DFT results

We ran PBE+D3(BJ) on BiInSb₂Te₆ (R3m) (P = 1 GPa) and found that its D(E_F) is 0.028 states/eV per atom.
We ran HSE06@PBE on NaAsSSe (R3m) and found that its calculated smallest valence-to-conduction band gap at the same k-point is 2.191 eV.
When In₂Ga₂P₃As (R3m) (+2% [0001] uniaxial strain) is calculated with PET-OMat-S (machine-learned potential), the elastic strain energy is 3.411 meV per atom and the uniaxial normal stress (compression negative) is 2.226 GPa.
We ran rev-vdW-DF2 on ordered Ta₀.₅Nb₀.₅N (Pm) (-1% [100] uniaxial strain) and found that its DOS within ~0.4 eV of E_F is 0.138 states/eV per atom.
We ran DFT-r2SCAN on copper lead phosphide (CuPbP₂) (I4̄2d) (remark: doubtful: it includes the strain energy of another functional's geometry) and found that its E_form is 0.1 eV atom⁻¹.
We ran PBE0@PBE on a two-dimensional structure of lead tin oxide (PbSnO₂) (+3.2% in-plane biaxial strain) and found that its calculated smallest valence-to-conduction band gap at the same k-point is 3.870 eV.
When SnGe₂SiO₈ (C2) is calculated with rigid-ion Morse (force field), the lowest optical phonon frequency at Γ (imaginary shown as negative) is 50.42 cm^-1.
When a sheet of Zn2FeO6 is calculated with DFT-PBEsol, the calculated band-gap energy is 0.0 eV.
When GaInO3 (R3m) is calculated with RPBE (remark: doubtful: it relaxed to a cell whose proportions differ from the given one's by over 8%), the E_form is -1.3 eV atom⁻¹.
We ran DFT-r2SCAN on niobium mononitride (P6₃mc) and found that its DOS within ~0.2 eV of E_F is 0.256 states/eV per atom and its average Fermi velocity is 3.190 10⁵ m/s.
We ran DFT-PBEsol on ZrRuCo5Ge6 (Cmm2) (-3% biaxial strain in the (010) plane) and found that its mean atomic volume is 13 Å^3/atom.
We ran PBE+D3(BJ) on Al₂Ga₆Te₃Se₃S₂ (Pm) (P = 6 GPa) and found that its mean atomic volume is 23 Å^3/atom.
Experiment gives Sb (R-3m) a shear modulus of 19 GPa and a Young's modulus of 79 GPa. We ran PET-OMAD-S (machine-learned potential) on antimony (P6₃/mmc) and found that its G_VRH is 18.54 GPa, its aggregate Young's modulus Y (VRH) is 49.97 GPa and its relative energy vs. the R3̄m polymorph is 141.2 meV per atom.
We ran PET-MAD-S 1.6 (machine-learned potential) on CsCdI2Br (Pmmm) (+2.4% uniaxial strain along [010], other dimensions held) (remark: without LO-TO splitting) and found that its top zone-centre optical mode is 122 cm^-1.
We ran DFT (LDA) on magnesium cadmium sulfide (MgCd₂S₃) (P6₃mc) ((101̄0)-plane biaxial strain: -1%) and found that its directionally averaged hole effective mass (harmonic mean) is 0.392 mₑ, its elastic strain energy is 1.410 meV per atom and its mean in-plane stress (negative in compression) is -0.850 GPa.
When hafnium nickel germanide (HfNiGe₂) (Pmmn) is calculated with WC, the DOS within ~0.4 eV of E_F is 0.408 states/eV per atom.